Simulation summary

At the GGA-PBEsol level, vacancy-compensated Ca-doped ZrO₂ in the antipolar Pbca structure, 3.12% Ca on cation sites, 1.56% V_O on O sites (clamped to the polar phase's (111) plane at -3% biaxial strain, in its own lowest orientation, one quasi-random Zr31CaO63 cell) (remark: not checked against measurements) shows a shortest lattice parameter of the pseudocubic cell of 4.983 Å, an intermediate pseudocubic lattice parameter of 5.047 Å and a long-axis lattice parameter of the pseudocubic cell of 5.194 Å.
According to r²SCAN+rVV10, tetragonal (P42/nmc) Hf0.5Zr0.5O2 with Mg on 6.25% of the cation sites and compensating vacancies on 3.12% of the O sites (clamped to the polar phase's (111) plane at 0% biaxial strain, in its own lowest orientation, one quasi-random Hf15Zr15Mg2O62 cell) (remark: not checked against measurements; the tetragonal cell is distorted, and is tetragonal only on average) has a shortest lattice parameter of the pseudocubic cell of 5.061 Å, an intermediate pseudocubic lattice parameter of 5.086 Å and a long-axis lattice parameter of the pseudocubic cell of 5.137 Å.
At the LDA level, Yb-doped tetragonal (P42/nmc) ZrO₂ with Yb on 12.5% of cation sites and compensating vacancies on 3.12% of O sites (stress-free, one quasi-random Zr28Yb4O62 cell) (remark: not checked against measurements) shows a shortest lattice parameter of the pseudocubic cell of 5.054 Å, an intermediate pseudocubic lattice parameter of 5.062 Å and a long-axis lattice parameter of the pseudocubic cell of 5.078 Å.
At the r²SCAN+rVV10 level, Al-doped antipolar o-Hf₀.₅Zr₀.₅O₂ (Pbca), Al on 6.25% of cation sites, 1.56% compensating and 3.12% uncompensated V_O as fractions of O sites (stress-free, one quasi-random Hf15Zr15Al2O61 cell) (remark: not checked against measurements) shows a shortest lattice parameter of the pseudocubic cell of 4.998 Å, an intermediate pseudocubic lattice parameter of 5.040 Å and a long-axis lattice parameter of the pseudocubic cell of 5.196 Å.
According to GGA-PBEsol, Ca-doped tetragonal (P42/nmc) HfO₂ with Ca on 3.12% of cation sites and compensating vacancies on 1.56% of O sites (clamped to the polar phase's (111) plane at +1% biaxial strain, in its own lowest orientation, one quasi-random Hf31CaO63 cell) (remark: not checked against measurements; the tetragonal cell is distorted, and is tetragonal only on average) has a shortest lattice parameter of the pseudocubic cell of 5.058 Å, an intermediate pseudocubic lattice parameter of 5.091 Å and a long-axis lattice parameter of the pseudocubic cell of 5.166 Å.
At the GGA-PBEsol level, tetragonal (P42/nmc) ZrO2 with N on 3.12% of the anion sites and F on 3.12% of the anion sites (stress-free, Zr32O60N2F2 cell) (remark: not checked against measurements) shows a shortest lattice parameter of the pseudocubic cell of 5.080 Å, an intermediate pseudocubic lattice parameter of 5.080 Å and a long-axis lattice parameter of the pseudocubic cell of 5.187 Å.
At the r²SCAN+rVV10 level, antipolar Pbca Hf₀.₅Zr₀.₅O₂ co-doped with 12.5% La and 6.25% Ge on the cation sublattice and charge-compensated by 3.12% vacancies on the O sublattice (stress-free, one quasi-random Hf13Zr13La4Ge2O62 cell) (remark: not checked against measurements) shows a shortest lattice parameter of the pseudocubic cell of 5.087 Å, an intermediate pseudocubic lattice parameter of 5.145 Å and a long-axis lattice parameter of the pseudocubic cell of 5.264 Å.
According to r²SCAN+rVV10, tetragonal (P42/nmc) ZrO2 (clamped to the polar phase's (111) plane at -3% biaxial strain, in its own lowest orientation) (remark: not checked against measurements; the tetragonal cell is distorted, and is tetragonal only on average) has a shortest lattice parameter of the pseudocubic cell of 5.129 Å, an intermediate pseudocubic lattice parameter of 5.149 Å and a long-axis lattice parameter of the pseudocubic cell of 5.345 Å.